According to r²SCAN+rVV10, triclinic ZnCN3H6I3 in #1 has a computed direct band gap of 3.08 eV and a computed E_gap with SO coupling of 2.93 eV.
According to r²SCAN+rVV10, monoclinic C28H18Br4CoF2N2O2 in #5 has a magnetization M of 0.05 μB/atom.
According to r²SCAN, Nd2Ni2Cd in P4/mbm has a width of the hyperbolic frequency range of 0.00 eV and a mean ε2 over 800–2500 nm (interband only, no Drude term) of 48.
At the r²SCAN level, tetragonal TaNb2Mn in #139 shows an average Bader volume of Ta of 17.1 Å3, an average Bader volume of Nb of 16.3 Å3 and an average Bader volume of Mn of 14.8 Å3.
At the r²SCAN level, hexagonal V4ZnGaN2 in #187 shows a size of the Ga NMR quadrupolar coupling CQ of 55.4 MHz, a highest Ga NQR frequency of 27.7 MHz, an electric field gradient Vzz at N of 0.29 ×10²¹ V/m², a quadrupole asymmetry parameter for nitrogen of 0.50, a size of the N NMR quadrupolar coupling CQ of 0.142 MHz and a highest N NQR frequency of 0.124 MHz.
At the r²SCAN+rVV10 shifted to the HSE06 gap level, CaGa4Se7 in Pmn21 shows a refractive index extrapolated to infinite wavelength of 2.48, a high-frequency dielectric constant of 6.16, a RI at 589 nm of 2.65, a Δn(λ → ∞) of 0.090, a refractive-index anisotropy at 589 nm of 0.107 and an Abbe number of 11.
According to r²SCAN, La2Pd4AuSb3 in P-4m2 has a mean atomic volume of 22.4 Å^3/atom.
According to r²SCAN+rVV10, BaAgTaS4 in P21/m has an electron effective mass m* of 2.30 mₑ.